Simulation summary

Compound & Space group & Case & Theory & Density of states within about 0.4 eV of the Fermi energy [states/eV per atom] \\
\hline
YRh3P & I4mm & neutral Y vacancy, 25-atom cell & GGA-PBEsol & 0.753 \\
Al$_2$PdLa$_2$ & C2/m & substitutional Ga impurity at the Al site (Ga$_\text{Al}$) (4-fold site), 1 out of 12 & r2SCAN+rVV10 & 0.703 \\